Calculated properties

With r²SCAN ΔSCF on r²SCAN+rVV10 geometries, we obtain for a Zr atom (bonded to 3 N, H and 5 C, and to O of the surface) of intact adsorbed ZrCp(NMe2)3 on bare m-ZrO₂(-111) surface (adsorbate coverage of 0.75 per nm²) (remark: its lab check passed, but had no case like this; less sure for a transition metal in a compound) a binding energy offset of the zirconium 3d5/2 photoemission peak from the substrate's own peak of 0.11 eV, a Zr 3d5/2 CLS in the initial-state approximation, relative to the substrate peak of 0.54 eV and a relaxation contribution to the Zr 3d5/2 chemical shift with respect to the substrate peak of -0.43 eV.